Simulation summary

formula	system	theory	remark	shortest Hf–O bond length [Å]	longest Hf–O bond [Å]	d(Hf–O_ads) [Å]
hydroxylated monoclinic HfO2(-111), with 2.3 terminal OH and 2.3 bridging OH per nm²	surface Hf atom (bonded to 6 O, and to O of the adsorbate; 1.5 Å below the adsorbate-free surface's top heavy atom; one of 2 alike) beside the adsorbed product of the step O-H* + Hf(OtBu)4 → O-Hf(OtBu)3* + tBuOH, coverage 0.76 per nm²	r²SCAN+rVV10	the product may have lower forms	2.03	2.21	2.26